First-principles data

gaseous FeH2(CO), name: carbonyldihydridoiron
functional: ωB97M-V//ωB97X-D3(BJ)
remark: not checked against measurements; a ground state's spin is unsure; not a one-electron transition, so may not be a spectrum's first strong band
vertical electron affinity: 1.15 eV

baddeleyite-type HfO$_{2}$, substitutional molybdenum on the hafnium site (Mo$_{\mathrm{Hf}}$), charge -2, spin 1, about C1 symmetry, nucleus: Mo with 6 O at 2.06 to 2.36 Å, part of the defect and with the most spin
functional: HSE06
remark: not checked against measurements; this charge is never the stable one; the sign means little, as η is near 1
eQV_zz/h for ⁹⁵Mo: 4.22 MHz
quadrupolar asymmetry parameter η$_{Q}$: 0.92

reaction of [Ti(OH)$_{4}$(H$_{2}$O)$_{2}$] with C$_{2}$H$_{5}$NO$_{2}$ in water to give [Ti(C$_{2}$H$_{4}$NO$_{2}$)(OH)$_{3}$(H$_{2}$O)] and 2 H$_{2}$O, ligand, in any protonation state: acetohydroxamate
functional: ωB97M-V/SMD//B3LYP-D4 with 12 explicit outer waters plus a DLPNO-CCSD(T) correction found without them
remark: not checked against measurements, and ωB97M-V/SMD's mean absolute error on binding constants is 1.8 log units
logarithm of the equilibrium constant (log_10 K) at 25 °C: 13.0

Si(100)-(2×1) with every dimer capped by one OH and one H, the OH groups aligned on one side of the row, F atom (bonded to Si of the surface; accepting an H bond from O) of reacted NF3 (split into N (on Si) and 3 × F (on Si)), θ = 0.85 nm⁻²
functional: r2SCAN ΔSCF on r2SCAN+rVV10 geometries
remark: not checked against measurements; other products may be lower
F 1s binding energy shift relative to F bonded to N in gas-phase NF$_{3}$: -5.37 eV
F 1s initial-state shift vs. N-bound F in NF$_{3}$(g): -3.82 eV
screening term in ΔE$_{B}$(F 1s) relative to N-bound F in NF$_{3}$(g): -1.55 eV

acid dissociation [MoOF$_{3}$(OH)(H$_{2}$O)] ⇌ [MoO$_{2}$F$_{3}$(H$_{2}$O)]⁻ + H⁺ in water
functional: DLPNO-CCSD(T)/CBS//B3LYP-D4 plus ωB97M-V/SMD solvation with no outer waters and a literature proton hydration energy
remark: the same calculation in ωB97M-V/SMD missed its lab check; the method's mean absolute error on like measurements is 4.4 log units
acid dissociation exponent at 25 °C: -10.5

Si(001)-(2×1) with spectator H adatoms and a single P atom buried directly below the reaction site, reaction Ge2H6(g) → GeH3* + GeH3* (dissociative adsorption) at the two atoms of one dimer (bare Si and bare Si), surface cell area 2.36 nm²
functional: RPBE//r2SCAN+rVV10
remark: r2SCAN+rVV10 missed its lab check on barriers; a lower path may exist
energy barrier measured from the adsorbed state: 0.57 eV
energy of the transition state above the separated reactants: 0.92 eV
reverse activation energy: 1.82 eV
overall activation energy, largest rise from any state to a later one: 0.92 eV

NiAl (CsCl prototype), Σ5 (210)[001] symmetric tilt GB, Al on Ni site, boundary-plane supercell of 0.73 nm² containing one antisite atom
functional: RPBE
remark: not checked against measurements
E$_{seg}$ at the most stable segregation site, relative to a substitutional site in bulk NiAl (negative if bound): -1.00 eV

third transition state in the aqueous cleavage of the Si-N bond of Si(NH2)(OH)2-N(SiH3)2 (a cluster model of silicon nitride) by water, 3 further explicit waters, in pure water, associative path; at this point: Si-N breaks and H transfer
functional: B3LYP-D4/C-PCM
length of the Si–N bond to the leaving group: 2.115 Å
imaginary frequency magnitude: 672 cm^-1

hydroxyl-terminated anatase-phase TiO$_{2}$(001) carrying 4.7 singly coordinated OH groups per nm², after 1.6 OH groups per nm² were each replaced by one F, surface unit cell of 1.28 nm²
functional: rev-vdW-DF2//r2SCAN+rVV10
remark: a rebuilt layer, which a real surface needn't reach
vacuum-level shift ΔE$_{vac}$ from the unmodified surface, with the slab-interior potential as reference: 0.37 eV

amorphous SiO$_{2}$ with 4.1×10¹⁴ OH/cm², reaction Mo(CO)6 → Mo(CO)5* + CO at a full inhibitor layer of 2,2,6,6-tetramethyl-3,5-heptanedione (enol) (bound by Hthd + OH* → C11H19O2* + H2O; 1.4 per nm²), 1.45 nm² surface unit cell
functional: r2SCAN+rVV10
remark: not checked against measurements; one patch of a glass that a learned potential made; the reference layer relaxed to a lower form; the separated products may be too high; the slab has a lower form
ΔE, separated reactants → separated products: 0.86 eV

non-crystalline In–Ga–Zn oxide with [In]:[Ga]:[Zn] = 2:2:1, pristine, quenched model 2
functional: HSE06 ΔSCF on r2SCAN geometries
remark: such values missed their lab check; a learned potential made the glass
shift of the mean ΔBE (O 1s − In 3d) from its value in crystalline In$_{2}$O$_{3}$: 0.09 eV
average O 1s − Ga 2p core-level binding energy difference minus that of crystalline β-Ga$_{2}$O$_{3}$: -0.29 eV
shift of the mean ΔBE (O 1s − Zn 2p) from its value in crystalline ZnO: -0.17 eV

gaseous SiF3(SMe), name: trifluoro(methanethiolato)silane
functional: ωB97X-D3(BJ)
E$_{ZPE}$: 1.349 eV